Calculated properties

Crystal & Space group & System & Method & Remark & Result \\
\hline
Al₂SbAs & P-4m2 & point defect Te_As, sublattice concentration 1/8 & MS2 & doubtful & net spin moment of the cell 0.003 μB; largest spin moment on one atom 0.000 μB \\
PbSnSSe & R3m & - & PBE & - & energy of formation -0.49 eV per atom \\